Relaxed structures from a DFT study of these cases:
- RuO4 adsorbed on a full inhibitor layer of 1-hexyne (bound by BuCCH → C6H9* + ½ H2; 5.6 per nm²) on bare TiN(100)
- the reaction [C6H9]* + RuO4 → [C6H9]O2RuO2* at a full inhibitor layer of 1-hexyne (bound by BuCCH → C6H9* + ½ H2; 5.6 per nm²) on bare TiN(100)
- the reaction RuO4 → RuO4* (between the inhibitors) at a full inhibitor layer of 1-hexyne (bound by BuCCH → C6H9* + ½ H2; 5.6 per nm²) on bare TiN(100)
- the reaction RuO4 → RuO3* + O* at a full inhibitor layer of 1-hexyne (bound by BuCCH → C6H9* + ½ H2; 5.6 per nm²) on bare TiN(100)
- RuO4 adsorbed on a full inhibitor layer of 1-hexyne (bound by BuCCH → C6H9* + ½ H2; 5.6 per nm²), less one molecule per cell, on bare TiN(100)
- the reaction [C6H9]* + RuO4 → [C6H9]O2RuO2* at a full inhibitor layer of 1-hexyne (bound by BuCCH → C6H9* + ½ H2; 5.6 per nm²), less one molecule per cell, on bare TiN(100)
- the reaction RuO4 → RuO3* + O* at a full inhibitor layer of 1-hexyne (bound by BuCCH → C6H9* + ½ H2; 5.6 per nm²), less one molecule per cell, on bare TiN(100)

They can include metastable forms and reference structures, such as a clean host or a free molecule. Learned potentials proposed many of the starting structures, and made any amorphous part.

A slab (C60H90N80O4RuTi80, net moment 2 μB), relaxed in r2SCAN+rVV10 with the first 80 atoms held:
315
Lattice="13.3585 0 0 0 13.3585 0 0 0 30" pbc="T T F"
N 0 0 6
N 6.679 0 6
Ti 4.676 0.668 6
Ti 11.355 0.668 6
N 2.672 1.336 6
N 9.351 1.336 6
Ti 0.668 2.004 6
Ti 7.347 2.004 6
N 5.343 2.672 6
N 12.023 2.672 6
Ti 3.34 3.34 6
Ti 10.019 3.34 6
N 1.336 4.008 6
N 8.015 4.008 6
Ti 6.011 4.676 6
Ti 12.691 4.676 6
N 4.008 5.343 6
N 10.687 5.343 6
Ti 2.004 6.011 6
Ti 8.683 6.011 6
N 0 6.679 6
N 6.679 6.679 6
Ti 4.676 7.347 6
Ti 11.355 7.347 6
N 2.672 8.015 6
N 9.351 8.015 6
Ti 0.668 8.683 6
Ti 7.347 8.683 6
N 5.343 9.351 6
N 12.023 9.351 6
Ti 3.34 10.019 6
Ti 10.019 10.019 6
N 1.336 10.687 6
N 8.015 10.687 6
Ti 6.011 11.355 6
Ti 12.691 11.355 6
N 4.008 12.023 6
N 10.687 12.023 6
Ti 2.004 12.691 6
Ti 8.683 12.691 6
Ti 0 0 8.112
Ti 6.679 0 8.112
N 4.676 0.668 8.112
N 11.355 0.668 8.112
Ti 2.672 1.336 8.112
Ti 9.351 1.336 8.112
N 0.668 2.004 8.112
N 7.347 2.004 8.112
Ti 5.343 2.672 8.112
Ti 12.023 2.672 8.112
N 3.34 3.34 8.112
N 10.019 3.34 8.112
Ti 1.336 4.008 8.112
Ti 8.015 4.008 8.112
N 6.011 4.676 8.112
N 12.691 4.676 8.112
Ti 4.008 5.343 8.112
Ti 10.687 5.343 8.112
N 2.004 6.011 8.112
N 8.683 6.011 8.112
Ti 0 6.679 8.112
Ti 6.679 6.679 8.112
N 4.676 7.347 8.112
N 11.355 7.347 8.112
Ti 2.672 8.015 8.112
Ti 9.351 8.015 8.112
N 0.668 8.683 8.112
N 7.347 8.683 8.112
Ti 5.343 9.351 8.112
Ti 12.023 9.351 8.112
N 3.34 10.019 8.112
N 10.019 10.019 8.112
Ti 1.336 10.687 8.112
Ti 8.015 10.687 8.112
N 6.011 11.355 8.112
N 12.691 11.355 8.112
Ti 4.008 12.023 8.112
Ti 10.687 12.023 8.112
N 2.004 12.691 8.112
N 8.683 12.691 8.112
N 6.678 0 10.239
Ti 4.679 0.676 10.226
Ti 11.356 0.667 10.224
N 2.672 1.336 10.243
N 9.351 1.337 10.242
Ti 0.677 2.032 10.222
Ti 7.347 2 10.223
N 12.025 2.674 10.245
Ti 3.306 3.348 10.228
Ti 10.02 3.335 10.214
N 1.336 4.015 10.249
N 8.018 4.007 10.233
Ti 6.017 4.674 10.218
Ti 12.72 4.669 10.228
Ti 8.68 6.016 10.213
N 0.003 6.681 10.245
Ti 4.641 7.355 10.229
Ti 11.373 7.386 10.241
N 9.35 8.016 10.24
Ti 7.347 8.687 10.224
N 5.341 9.351 10.247
Ti 3.326 9.991 10.245
Ti 10.039 10.012 10.23
Ti 12.676 11.317 10.238
Ti 6.001 11.36 10.227
N 10.684 12.024 10.245
Ti 2.002 12.693 10.234
Ti 8.682 12.693 10.228
N 13.356 -0.001 10.261
N 5.335 2.677 10.25
N 4.007 5.341 10.255
N 10.694 5.351 10.252
Ti 1.998 6.017 10.266
N 6.668 6.684 10.252
N 2.663 8.012 10.257
Ti 0.675 8.676 10.284
N 12.031 9.351 10.258
N 1.334 10.685 10.271
N 8.02 10.688 10.253
N 4.002 12.018 10.255
Ti 9.343 1.349 12.25
Ti 10.651 5.339 12.238
Ti 13.349 0.019 12.254
N 4.692 0.673 12.301
N 11.34 0.66 12.278
N 0.677 1.997 12.302
N 7.338 1.999 12.305
Ti 5.352 2.676 12.256
N 3.343 3.323 12.297
N 10.033 3.343 12.281
N 6.058 4.669 12.254
N 12.662 4.662 12.323
N 2.033 5.979 12.283
N 8.669 5.997 12.293
Ti 6.685 6.677 12.251
N 4.677 7.33 12.306
N 11.323 7.333 12.266
N 7.36 8.687 12.282
N 3.362 10.031 12.322
N 9.989 10.021 12.318
Ti 8.009 10.697 12.251
N 6.006 11.357 12.31
N 12.684 11.391 12.317
Ti 4.019 12.042 12.257
N 1.998 12.696 12.304
N 8.671 12.703 12.301
N 0.683 8.696 12.358
Ti 6.678 0.017 12.513
Ti 2.68 1.33 12.508
Ti 12.001 2.679 12.509
Ti 1.353 3.972 12.547
Ti 8.016 4.019 12.486
Ti 4.035 5.33 12.508
Ti 9.312 8.006 12.515
Ti 5.357 9.377 12.492
Ti 1.341 10.734 12.491
Ti 10.666 12.074 12.528
Ti 13.313 6.627 12.646
Ti 2.72 7.971 12.677
Ti 11.963 9.383 12.669
O 13.288 6.807 14.342
O 2.468 7.895 14.397
O 12.211 9.348 14.361
C 2.836 1.063 14.526
C 11.993 2.29 14.505
C 8.24 3.765 14.505
C 1.4 4.109 14.542
C 4.553 5.003 14.461
C 9.353 7.729 14.523
C 5.581 9.14 14.511
C 1.516 10.688 14.602
C 10.546 12.042 14.559
C 6.689 13.2 14.554
Ru 0.676 8.627 14.834
C 4.951 4.318 15.401
C 12.252 1.62 15.501
C 8.576 3.115 15.492
C 9.948 7.194 15.457
C 5.797 8.486 15.528
C 3.002 0.557 15.632
C 1.577 4.685 15.613
C 2.027 10.21 15.644
C 10.54 11.414 15.617
C 6.757 12.637 15.643
H 5.967 2.682 16.19
H 9.49 1.433 16.286
H 10.895 5.559 16.33
H 11.044 9.611 16.438
H 13.144 13.322 16.378
C 5.287 3.476 16.526
C 10.737 6.628 16.524
H 6.599 6.812 16.452
H 11.732 7.097 16.488
O 0.222 8.412 16.515
C 8.904 2.294 16.635
H 2.78 6.016 16.606
H 3.055 8.738 16.648
H 7.288 10.908 16.635
C 12.571 0.851 16.681
C 5.975 7.676 16.712
H 3.82 10.301 16.706
H 3.653 12.27 16.684
H 4.368 2.971 16.841
C 1.855 5.452 16.802
C 2.844 9.805 16.784
C 10.609 10.56 16.781
H 1.064 6.204 16.928
C 6.852 11.885 16.877
C 3.142 13.216 16.889
H 7.972 1.874 17.033
H 4.996 7.263 16.996
H 11.639 0.46 17.107
H 9.594 10.329 17.134
H 5.84 11.667 17.248
H 2.14 12.943 17.243
H 0.964 1.915 17.33
H 10.65 3.304 17.387
H 6.889 4.609 17.413
H 12.461 11.313 17.575
H 8.673 12.762 17.625
H 4.914 0.797 17.67
C 13.346 1.64 17.741
C 5.907 4.224 17.712
H 7.613 8.706 17.652
C 9.662 3.01 17.759
H 12.822 2.582 17.935
H 2.746 3.812 17.869
C 10.134 6.817 17.92
C 6.589 8.413 17.907
C 11.449 11.105 17.94
C 3.897 0.577 18.009
H 9.138 3.935 18.022
H 5.288 5.093 17.953
H 9.182 6.279 17.986
C 7.664 12.549 17.994
C 2.027 4.611 18.075
H 9.905 7.877 18.075
H 6.032 9.337 18.089
H 7.213 0.156 18.247
H 3.418 1.54 18.214
H 1.268 9.516 18.216
C 2.237 10.021 18.173
H 1.079 4.121 18.311
H 2.051 11.086 18.341
H 11.032 12.057 18.287
H 10.292 1.188 18.704
H 6.586 2.427 18.673
H 11.993 9.201 18.75
H 11.31 5.275 18.835
H 0.64 13.264 18.838
C 6.029 3.334 18.939
H 12.048 6.861 18.87
C 0.141 0.861 19.041
C 9.792 2.122 18.989
H 3.393 5.985 19.011
C 11.095 6.337 18.997
H 7.159 6.643 18.976
H 8.173 10.706 18.965
H 4.371 12.115 19.039
H 1.137 7.118 19.051
H 3.297 8.404 19.101
H 4.161 9.925 19.136
C 11.521 10.125 19.102
H 5.029 2.994 19.227
C 6.587 7.556 19.164
C 7.729 11.67 19.235
H 8.791 1.83 19.324
C 2.488 5.424 19.278
C 3.164 9.481 19.255
C 3.931 13.091 19.276
H 12.507 0.597 19.424
H 5.56 7.232 19.372
H 10.503 9.858 19.415
H 6.709 11.445 19.57
H 2.903 12.885 19.595
H 1.906 1.905 19.757
H 11.545 3.076 19.838
C 1.424 6.379 19.804
H 7.697 4.364 19.869
H 13.304 10.969 19.996
H 5.731 0.584 20.141
C 0.909 1.629 20.109
C 10.54 2.775 20.14
C 6.695 4.012 20.126
H 2.782 4.736 20.078
H 0.523 5.827 20.085
H 9.541 12.518 20.071
H 8.175 8.605 20.203
C 12.289 10.688 20.289
C 4.699 0.367 20.426
H 0.393 2.555 20.375
C 10.567 6.556 20.406
C 7.149 8.274 20.382
C 8.518 12.29 20.379
H 10.021 3.671 20.488
H 6.117 4.877 20.459
H 9.588 6.085 20.54
H 10.446 7.622 20.615
H 6.554 9.157 20.628
H 4.239 1.309 20.737
H 1.775 6.919 20.685
C 2.657 9.747 20.664
H 11.801 11.583 20.685
H 8.061 13.224 20.717
H 1.666 9.312 20.81
H 2.576 10.82 20.855
H 1.027 1.04 21.021
H 10.638 2.095 20.989
H 6.792 3.327 20.973
H 12.366 9.962 21.101
H 11.241 6.143 21.159
H 8.57 11.615 21.236
H 7.162 7.622 21.258
H 4.724 13.065 21.296
H 3.325 9.323 21.417

A slab (C60H90N80O4RuTi80), relaxed in r2SCAN+rVV10 with the first 80 atoms held:
315
Lattice="13.3585 0 0 0 13.3585 0 0 0 30" pbc="T T F"
N 0 0 6
N 6.679 0 6
Ti 4.676 0.668 6
Ti 11.355 0.668 6
N 2.672 1.336 6
N 9.351 1.336 6
Ti 0.668 2.004 6
Ti 7.347 2.004 6
N 5.343 2.672 6
N 12.023 2.672 6
Ti 3.34 3.34 6
Ti 10.019 3.34 6
N 1.336 4.008 6
N 8.015 4.008 6
Ti 6.011 4.676 6
Ti 12.691 4.676 6
N 4.008 5.343 6
N 10.687 5.343 6
Ti 2.004 6.011 6
Ti 8.683 6.011 6
N 0 6.679 6
N 6.679 6.679 6
Ti 4.676 7.347 6
Ti 11.355 7.347 6
N 2.672 8.015 6
N 9.351 8.015 6
Ti 0.668 8.683 6
Ti 7.347 8.683 6
N 5.343 9.351 6
N 12.023 9.351 6
Ti 3.34 10.019 6
Ti 10.019 10.019 6
N 1.336 10.687 6
N 8.015 10.687 6
Ti 6.011 11.355 6
Ti 12.691 11.355 6
N 4.008 12.023 6
N 10.687 12.023 6
Ti 2.004 12.691 6
Ti 8.683 12.691 6
Ti 0 0 8.112
Ti 6.679 0 8.112
N 4.676 0.668 8.112
N 11.355 0.668 8.112
Ti 2.672 1.336 8.112
Ti 9.351 1.336 8.112
N 0.668 2.004 8.112
N 7.347 2.004 8.112
Ti 5.343 2.672 8.112
Ti 12.023 2.672 8.112
N 3.34 3.34 8.112
N 10.019 3.34 8.112
Ti 1.336 4.008 8.112
Ti 8.015 4.008 8.112
N 6.011 4.676 8.112
N 12.691 4.676 8.112
Ti 4.008 5.343 8.112
Ti 10.687 5.343 8.112
N 2.004 6.011 8.112
N 8.683 6.011 8.112
Ti 0 6.679 8.112
Ti 6.679 6.679 8.112
N 4.676 7.347 8.112
N 11.355 7.347 8.112
Ti 2.672 8.015 8.112
Ti 9.351 8.015 8.112
N 0.668 8.683 8.112
N 7.347 8.683 8.112
Ti 5.343 9.351 8.112
Ti 12.023 9.351 8.112
N 3.34 10.019 8.112
N 10.019 10.019 8.112
Ti 1.336 10.687 8.112
Ti 8.015 10.687 8.112
N 6.011 11.355 8.112
N 12.691 11.355 8.112
Ti 4.008 12.023 8.112
Ti 10.687 12.023 8.112
N 2.004 12.691 8.112
N 8.683 12.691 8.112
N 6.683 0 10.241
Ti 11.354 0.646 10.22
Ti 4.681 0.684 10.225
N 2.672 1.346 10.245
Ti 0.671 2.033 10.227
Ti 7.362 1.996 10.227
N 5.343 2.676 10.248
N 12.016 2.657 10.239
Ti 10.016 3.334 10.223
Ti 3.315 3.351 10.247
N 8.019 4.008 10.24
Ti 6.02 4.668 10.23
N 4.011 5.34 10.247
Ti 8.683 6.019 10.216
N 0.008 6.691 10.189
Ti 4.656 7.345 10.222
N 9.336 8.019 10.219
Ti 7.341 8.69 10.222
N 12.03 9.347 10.238
N 5.341 9.354 10.236
Ti 3.327 10.007 10.224
Ti 10.045 10.001 10.238
N 1.339 10.694 10.24
Ti 12.691 11.303 10.237
Ti 6.01 11.36 10.219
N 4.011 12.023 10.25
N 10.691 12.007 10.246
Ti 2.012 12.702 10.231
Ti 8.686 12.693 10.231
N 9.359 1.332 10.258
N 1.333 4.024 10.283
Ti 12.722 4.702 10.296
N 10.7 5.358 10.266
N 6.672 6.681 10.25
Ti 11.396 7.384 10.305
N 2.666 8.012 10.263
N 8.026 10.687 10.255
N 0.003 13.352 10.253
Ti 1.977 6.027 10.369
Ti 0.659 8.667 10.415
Ti 0.009 0.017 12.239
Ti 6.671 6.674 12.246
N 11.156 7.368 12.242
Ti 4.038 12.041 12.248
N 11.363 0.602 12.253
N 4.683 0.682 12.306
Ti 9.357 1.326 12.288
N 0.644 2 12.332
N 7.359 1.984 12.301
Ti 5.377 2.661 12.251
N 3.354 3.322 12.336
N 9.991 3.367 12.272
N 12.59 4.512 12.251
N 6.022 4.679 12.298
Ti 10.732 5.371 12.25
N 2.171 5.932 12.294
N 8.668 5.993 12.297
N 4.699 7.346 12.304
N 7.336 8.693 12.278
N 0.709 8.857 12.313
N 3.369 10.045 12.31
N 10.003 9.995 12.311
Ti 8.01 10.711 12.255
N 6.022 11.357 12.291
N 12.69 11.378 12.336
N 2.023 12.726 12.276
N 8.675 12.697 12.302
Ti 1.248 3.986 12.442
Ti 6.697 0.008 12.499
Ti 2.704 1.339 12.519
Ti 11.975 2.63 12.506
Ti 8.036 4.023 12.488
Ti 4.028 5.3 12.515
Ti 2.745 8.036 12.517
Ti 9.292 8.013 12.542
Ti 5.391 9.375 12.507
Ti 10.709 12.02 12.51
Ti 1.361 10.761 12.576
Ti 11.985 9.264 12.714
O 0.093 6.772 13.808
O 2.629 7.873 14.309
Ru 0.683 8.607 14.323
C 11.272 2.202 14.404
O 12.079 9.151 14.428
C 2.558 1.181 14.549
C 7.706 3.811 14.51
C 5.45 9.292 14.531
C 10.37 11.92 14.527
C 6.479 13.18 14.534
C 0.748 4.146 14.586
C 3.835 5.194 14.642
C 9.091 7.783 14.566
C 1.363 10.785 14.607
Ti 1.475 6.312 14.821
C 10.542 1.877 15.337
C 7.136 3.343 15.493
C 13.315 4.438 15.491
C 9.747 11.6 15.537
C 1.9 1.03 15.574
C 8.905 7.195 15.628
C 5.013 9.018 15.644
C 5.996 12.712 15.563
H 11.842 5.83 15.742
C 0.873 10.366 15.685
C 3.546 4.825 15.781
O 0.928 7.367 16.119
H 11.381 4.176 16.158
H 8.93 0.932 16.258
C 12.179 4.924 16.267
H 5.453 2.548 16.424
H 8.244 10.483 16.432
H 0.291 0.137 16.532
C 9.762 1.598 16.52
H 4.368 11.913 16.575
C 1.057 0.897 16.739
C 6.508 2.745 16.652
H 9.22 5.462 16.712
C 8.986 11.244 16.715
C 5.437 12.099 16.748
H 6.95 1.756 16.813
H 7.615 6.124 16.848
C 8.674 6.41 16.821
H 3.645 7.977 16.797
H 0.508 1.84 16.874
H 9.305 2.539 16.857
H 2.173 3.814 16.95
C 4.404 8.76 16.925
H 5.898 11.111 16.863
H 12.791 9.616 16.968
C 0.265 10.323 17.014
H 8.408 12.122 17.036
C 3.168 4.266 17.068
H 3.849 9.659 17.22
H 13.19 11.311 17.222
H 3.843 3.432 17.292
H 10.882 13.338 17.388
H 10.224 9.74 17.632
C 10.58 0.993 17.665
C 12.4 5.257 17.746
H 11.503 1.562 17.791
H 6.104 4.527 17.802
H 5.811 7.402 17.848
C 6.642 3.58 17.93
H 13.332 5.819 17.85
H 1.717 8.996 17.858
C 9.817 10.721 17.894
H 2.37 12.968 17.86
C 1.807 0.535 18.025
H 5.043 0.467 17.975
H 2.469 6.069 18.029
C 5.378 8.39 18.048
H 6.217 9.095 18.046
C 5.619 12.898 18.039
H 7.695 3.843 18.069
H 11.603 5.94 18.054
H 10.099 7.41 18.103
C 1.229 9.932 18.14
H 10.677 11.377 18.063
H 6.67 13.19 18.139
H 2.547 1.314 18.247
C 3.154 5.24 18.249
C 9.061 7.065 18.151
H 2.006 10.7 18.223
H 8.444 7.955 18.312
H 13.2 3.368 18.391
H 4.149 5.681 18.37
H 11.456 3.486 18.491
C 12.382 4.046 18.664
H 8.892 0.375 18.844
H 12.259 8.469 18.798
H 0.101 12.975 18.946
C 9.791 0.992 18.967
H 5.103 2.523 18.995
H 8.132 9.973 19.001
H 9.454 5.177 19.091
C 0.858 0.368 19.202
H 9.429 2.01 19.167
C 6.138 2.845 19.163
C 8.988 10.637 19.169
H 4.149 11.805 19.159
H 6.717 1.926 19.29
H 7.827 5.773 19.325
C 8.875 6.086 19.303
H 0.326 7.604 19.344
H 5.778 11.17 19.296
C 5.2 12.101 19.264
H 0.309 1.304 19.355
H 1.744 4.088 19.38
H 3.853 7.712 19.404
C 4.698 8.407 19.41
H 8.561 11.623 19.388
C 2.731 4.537 19.533
C 13.055 8.474 19.545
C 0.524 9.752 19.482
H 4.266 9.399 19.579
H 3.412 3.702 19.73
H 13.248 10.623 19.69
H 11.048 12.884 19.947
C 12.47 4.419 20.137
C 10.604 0.501 20.155
H 10.231 9.172 20.158
H 5.666 4.615 20.326
H 13.326 5.068 20.333
H 1.279 9.729 20.276
H 11.422 1.191 20.375
C 6.216 3.676 20.434
H 6.089 7.069 20.403
C 9.795 10.149 20.362
H 2.098 12.384 20.368
H 11.575 4.96 20.451
C 5.654 8.063 20.543
H 12.593 8.344 20.527
C 1.563 13.33 20.49
H 4.823 0.44 20.56
H 2.035 6.311 20.573
H 6.482 8.777 20.583
H 10.617 10.833 20.587
C 5.393 12.867 20.565
H 7.251 3.928 20.676
C 2.699 5.459 20.743
C 9.267 6.632 20.666
H 10.315 6.944 20.681
H 6.446 13.125 20.712
H 2.293 0.729 20.785
H 12.567 3.537 20.775
H 8.661 7.5 20.932
H 3.693 5.857 20.961
H 9.993 0.405 21.055
H 5.794 3.141 21.288
H 9.18 10.062 21.261
H 0.856 13.208 21.313
H 9.133 5.88 21.446
H 5.069 12.281 21.428
H 5.156 8.076 21.514
H 2.348 4.936 21.634

A slab (C60H90N80O4RuTi80), relaxed in r2SCAN+rVV10 with the first 80 atoms held:
315
Lattice="13.3585 0 0 0 13.3585 0 0 0 30" pbc="T T F"
N 0 0 6
N 6.679 0 6
Ti 4.676 0.668 6
Ti 11.355 0.668 6
N 2.672 1.336 6
N 9.351 1.336 6
Ti 0.668 2.004 6
Ti 7.347 2.004 6
N 5.343 2.672 6
N 12.023 2.672 6
Ti 3.34 3.34 6
Ti 10.019 3.34 6
N 1.336 4.008 6
N 8.015 4.008 6
Ti 6.011 4.676 6
Ti 12.691 4.676 6
N 4.008 5.343 6
N 10.687 5.343 6
Ti 2.004 6.011 6
Ti 8.683 6.011 6
N 0 6.679 6
N 6.679 6.679 6
Ti 4.676 7.347 6
Ti 11.355 7.347 6
N 2.672 8.015 6
N 9.351 8.015 6
Ti 0.668 8.683 6
Ti 7.347 8.683 6
N 5.343 9.351 6
N 12.023 9.351 6
Ti 3.34 10.019 6
Ti 10.019 10.019 6
N 1.336 10.687 6
N 8.015 10.687 6
Ti 6.011 11.355 6
Ti 12.691 11.355 6
N 4.008 12.023 6
N 10.687 12.023 6
Ti 2.004 12.691 6
Ti 8.683 12.691 6
Ti 0 0 8.112
Ti 6.679 0 8.112
N 4.676 0.668 8.112
N 11.355 0.668 8.112
Ti 2.672 1.336 8.112
Ti 9.351 1.336 8.112
N 0.668 2.004 8.112
N 7.347 2.004 8.112
Ti 5.343 2.672 8.112
Ti 12.023 2.672 8.112
N 3.34 3.34 8.112
N 10.019 3.34 8.112
Ti 1.336 4.008 8.112
Ti 8.015 4.008 8.112
N 6.011 4.676 8.112
N 12.691 4.676 8.112
Ti 4.008 5.343 8.112
Ti 10.687 5.343 8.112
N 2.004 6.011 8.112
N 8.683 6.011 8.112
Ti 0 6.679 8.112
Ti 6.679 6.679 8.112
N 4.676 7.347 8.112
N 11.355 7.347 8.112
Ti 2.672 8.015 8.112
Ti 9.351 8.015 8.112
N 0.668 8.683 8.112
N 7.347 8.683 8.112
Ti 5.343 9.351 8.112
Ti 12.023 9.351 8.112
N 3.34 10.019 8.112
N 10.019 10.019 8.112
Ti 1.336 10.687 8.112
Ti 8.015 10.687 8.112
N 6.011 11.355 8.112
N 12.691 11.355 8.112
Ti 4.008 12.023 8.112
Ti 10.687 12.023 8.112
N 2.004 12.691 8.112
N 8.683 12.691 8.112
Ti 4.683 0.667 10.218
Ti 11.353 0.667 10.226
N 2.676 1.328 10.24
N 9.351 1.333 10.245
Ti 0.676 2.012 10.211
Ti 7.349 1.99 10.217
N 5.343 2.668 10.238
N 12.025 2.662 10.237
Ti 3.316 3.328 10.23
Ti 10.014 3.324 10.206
N 8.016 4.002 10.237
Ti 12.696 4.642 10.212
Ti 6.013 4.673 10.24
N 10.682 5.345 10.238
Ti 8.679 6.011 10.201
N 6.675 6.684 10.245
Ti 4.656 7.374 10.244
Ti 11.331 7.404 10.179
N 9.342 8.02 10.24
Ti 7.357 8.686 10.222
N 5.348 9.356 10.246
N 12.021 9.359 10.245
Ti 3.336 9.996 10.233
Ti 10.037 10.025 10.226
Ti 12.674 11.324 10.232
Ti 6.007 11.355 10.227
N 10.686 12.028 10.248
Ti 2.001 12.688 10.237
Ti 8.685 12.697 10.231
N 6.68 13.353 10.238
N 1.338 4.018 10.281
N 4.005 5.345 10.253
Ti 2.014 6.01 10.283
N 13.346 6.679 10.262
N 2.668 8.008 10.296
Ti 0.681 8.702 10.312
N 1.336 10.694 10.256
N 8.022 10.691 10.255
N 4.004 12.016 10.252
N 13.356 13.353 10.261
Ti 5.354 2.631 12.233
Ti 10.628 5.298 12.225
Ti 6.708 6.699 12.246
Ti 0.004 0.021 12.259
N 4.693 0.666 12.302
N 11.342 0.668 12.294
Ti 9.342 1.364 12.26
N 0.695 2.004 12.291
N 7.337 1.984 12.291
N 3.349 3.328 12.33
N 10.058 3.332 12.26
N 12.641 4.664 12.286
Ti 4.156 5.287 12.318
N 8.673 5.994 12.283
Ti 13.142 6.681 12.319
N 4.727 7.337 12.308
N 11.323 7.34 12.286
N 0.671 8.69 12.324
N 7.363 8.691 12.296
N 3.368 10.026 12.343
N 9.992 10.03 12.319
Ti 8.017 10.696 12.255
N 6.013 11.36 12.308
N 12.685 11.394 12.324
Ti 4.013 12.035 12.253
N 2.002 12.701 12.303
N 8.675 12.705 12.304
Ti 1.347 3.96 12.382
Ti 8.002 4.023 12.439
N 6.062 4.657 12.383
N 2.025 6.008 12.427
Ti 6.682 0.005 12.511
Ti 2.677 1.335 12.486
Ti 12.02 2.681 12.481
Ti 9.327 8.001 12.49
Ti 2.724 8.085 12.509
Ti 5.383 9.374 12.503
Ti 1.332 10.709 12.501
Ti 10.668 12.088 12.525
Ti 11.952 9.421 12.675
C 1.544 5.659 13.792
O 0.361 6.358 14.121
O 12.276 9.273 14.34
C 8.452 3.64 14.437
C 2.78 1.133 14.532
C 12.253 2.327 14.496
O 2.686 7.588 14.505
C 9.398 7.718 14.513
Ru 0.817 8.507 14.458
C 5.569 9.212 14.541
C 3.86 5.482 14.584
C 1.516 10.632 14.584
C 10.574 12.008 14.561
C 6.716 13.204 14.557
C 2.572 6.167 14.803
C 4.655 4.642 14.987
H 6.347 3.365 15.081
C 8.896 2.959 15.359
C 12.561 1.618 15.452
C 9.944 7.241 15.506
C 3.003 0.506 15.563
C 5.774 8.618 15.596
C 1.971 10.162 15.648
C 10.595 11.365 15.609
C 6.855 12.62 15.629
C 5.476 3.678 15.673
H 4.858 2.783 15.839
H 10.036 1.386 16.104
O 0.413 8.175 16.165
H 0.081 13.26 16.232
H 1.032 4.157 16.326
C 2.193 5.974 16.269
H 2.76 3.879 16.378
H 11.198 9.588 16.419
H 3.876 12.2 16.4
C 9.325 2.137 16.467
H 10.88 5.675 16.513
H 1.304 6.584 16.45
C 12.846 0.758 16.581
H 6.692 7.057 16.604
H 2.969 8.683 16.645
H 7.497 10.901 16.573
C 1.97 4.546 16.74
C 10.648 6.739 16.664
H 11.62 7.255 16.725
C 3.266 13.05 16.728
H 8.456 1.572 16.822
H 6.91 4.808 16.819
C 5.932 7.825 16.795
C 2.685 9.722 16.836
C 10.689 10.499 16.763
C 7.013 11.847 16.843
H 11.9 0.329 16.933
H 3.008 6.424 16.851
H 3.63 10.276 16.888
C 5.977 4.27 17.014
H 4.991 7.285 16.973
H 9.681 10.194 17.078
H 2.321 12.627 17.092
H 6.02 11.566 17.218
H 10.927 3.293 17.326
H 1.213 1.734 17.405
H 5.25 5.004 17.377
H 4.992 0.684 17.513
C 9.943 2.922 17.632
H 12.466 11.336 17.635
H 8.808 12.765 17.595
C 0.21 1.451 17.74
H 6.851 2.437 17.724
H 9.328 3.803 17.843
C 3.993 0.408 17.865
H 8.925 6.348 17.903
H 7.317 9.007 17.94
H 13.05 2.385 17.984
C 9.866 6.908 17.973
H 0.96 9.333 18.04
C 11.45 11.084 17.956
C 7.803 12.534 17.962
H 3.472 1.344 18.097
C 6.184 3.221 18.095
H 9.59 7.961 18.095
C 6.312 8.593 18.063
H 7.329 0.135 18.201
H 5.637 9.445 18.192
C 1.941 9.793 18.172
H 5.225 2.74 18.301
C 1.931 4.498 18.268
H 10.977 12.02 18.276
H 13.167 4.865 18.446
H 1.785 10.838 18.466
H 10.625 1.151 18.63
H 1.899 3.458 18.601
H 0.781 6.318 18.621
H 2.87 4.914 18.66
H 0.782 12.984 18.724
H 12.032 9.206 18.802
C 10.054 2.054 18.877
C 0.745 5.251 18.858
H 2.901 8.029 18.907
H 4.591 11.964 18.876
C 0.282 0.568 18.979
H 10.921 5.383 19.045
H 8.386 10.734 18.974
C 11.509 10.113 19.126
C 4.099 12.914 19.122
H 9.053 1.705 19.152
H 7.688 4.317 19.22
C 10.664 6.438 19.178
H 6.971 6.879 19.171
H 11.617 6.977 19.21
C 7.884 11.677 19.217
H 12.625 0.287 19.278
C 6.264 7.706 19.297
C 2.728 9.057 19.25
C 6.731 3.814 19.386
H 5.268 7.25 19.371
H 3.719 9.514 19.356
H 10.492 9.802 19.393
H 6.872 11.403 19.535
H 3.094 12.65 19.47
H 11.685 3.135 19.818
H 6.04 4.552 19.801
H 5.872 0.521 19.91
H 2.023 1.477 19.906
H 0.701 5.149 19.946
C 10.69 2.755 20.067
H 6.889 3.042 20.142
H 13.211 11.027 20.104
H 9.626 12.643 20.074
C 4.863 0.258 20.236
C 0.989 1.227 20.154
C 12.195 10.709 20.347
H 0.489 2.154 20.442
H 10.085 3.606 20.391
C 8.614 12.357 20.366
H 4.362 1.185 20.528
H 8.972 6.083 20.492
C 9.92 6.629 20.491
H 1.047 8.559 20.523
H 7.566 8.924 20.528
C 6.576 8.464 20.579
C 2.031 9.029 20.602
H 9.688 7.684 20.659
H 5.85 9.265 20.747
H 11.653 11.585 20.713
H 8.095 13.266 20.682
H 10.796 2.078 20.918
H 1.007 0.571 21.028
H 1.881 10.04 20.99
H 4.951 12.99 21.125
H 12.259 9.989 21.165
H 8.689 11.699 21.235
H 10.508 6.276 21.341
H 2.612 8.471 21.339
H 6.558 7.807 21.451
